DFT results

At the r2SCAN level, Sc4CSe3 [Cmmm] shows a volume of 18.5 Å³ per atom.
According to r2SCAN, CeOSe [P4/nmm] has a mean Bader basin volume (Ce) of 16.6 Å³, a mean Bader basin volume (O) of 11.3 Å³ and a mean Bader basin volume (Se) of 26.5 Å³.
At the r2SCAN level, PdPt3Cu6 [P2_1/m] shows a plasma frequency of 5.14 eV, a rms Fermi velocity of 5.69 ×10⁵ m/s, a resistivity times mean free path of 11.4 ×10⁻¹⁶ Ω m², a lowest plasma frequency of 4.95 eV, a highest plasma frequency of 5.34 eV and a resistivity times mean free path along best axis of 10.4 ×10⁻¹⁶ Ω m².
According to r2SCAN, RbNa2AuO2 [Pnnm] has an elastic constant (C11) of 59.2 GPa, an elastic constant (C12) of 25.0 GPa, an elastic constant (C13) of 30.5 GPa, an elastic constant (C22) of 34.6 GPa, an elastic constant (C23) of 30.4 GPa and an elastic constant (C33) of 68.7 GPa.
According to r2SCAN, SrPdGaSn [R3m] has a nearest neighbours (Pd–Ga) of 2.57 Å, a nearest neighbours (Pd–Sn) of 2.78 Å and a nearest neighbours (Sr–Ga) of 3.29 Å.
At the r2SCAN level, La3Ga4Ge4 [Immm] shows an absorption of a small sphere in water (400 to 700 nm) of 15 μm²/μm³ and an absorption of a small sphere in water (700 to 1350 nm) of 4.4 μm²/μm³.
According to r2SCAN+rVV10 shifted to the HSE06 gap, Rb2MgPa2Se6 [C2/m] has a computed onset above band gap of 0.14 eV, an onset of direct absorption at 10 per μm of 4.40 eV, a direct absorption at 589 nm of 0.00 per μm and an efficiency of an ideal solar cell 0.5 μm thick by direct absorption of 12.5 %.
According to r2SCAN+rVV10, Ti2SbSe2 [R-3m] has a sizes of spin moments (with spin-orbit coupling, Ti) of 0.51 μB.
According to r2SCAN+rVV10, CsCaInS3 [Cmcm] has a formation energy of -1.57 eV per atom.
At the r2SCAN level, Ca3B2S6 [C2/c] shows a field gradient Vzz (B) of 2.61 ×10²¹ V/m², a field gradient's asymmetry (B) of 0.04, a quadrupole coupling size (B) of 2.56 MHz and a highest NQR line (B) of 1.28 MHz.
At the HSE06 level, PbMg(BO3)2 [R-3] shows a computed least direct gap of 3.84 eV, a computed band gap with spin-orbit coupling of 3.60 eV and a computed least direct gap with spin-orbit coupling of 3.86 eV.
At the r2SCAN level, ordered Zr0.5Ti0.5Cu [Fm-3m] shows a wavelength (dip in reflectance) of 510 nm and a reflectance (dip in reflectance) of 35 %.
According to r2SCAN, MgCu4Si2 [R-3m] has a reflectance (450 nm) of 53 %, a reflectance (550 nm) of 51 %, a reflectance (633 nm) of 49 % and a reflectance (650 nm) of 50 %.
At the r2SCAN level, Sc4IrAu2 [R-3m] shows a unscreened plasma energy of free electrons of 3.03 eV, a least unscreened plasma energy over polarisations of 2.98 eV, a lowest plasmon of 12.20 eV, a plasmonic quality −ε1/ε2 at 633 nm of 0.35, a sunlight absorbed by an opaque piece of 46 % and a daylight through a 10 nm film of 42 %.
At the r2SCAN+U shifted to the HSE06 gap level, PbMgFe2O6 [R3] shows a refractive index at 589 nm (across c) of 2.46 and a refractive index at 589 nm (along c) of 2.34.
At the r2SCAN+U level, La7AgMn8O24 [Pm-3m] shows an electrons per atom (filled shells, Ag 4d) of 9.9, a band centre from the Fermi level (filled shells, Ag 4d) of -3.16 eV, an electrons per atom (filled shells, La 5d) of 1.1, a band centre from the Fermi level (filled shells, La 5d) of -4.54 eV, an electrons per atom (filled shells, La 4f) of 0.2 and a band centre from the Fermi level (filled shells, La 4f) of -3.51 eV.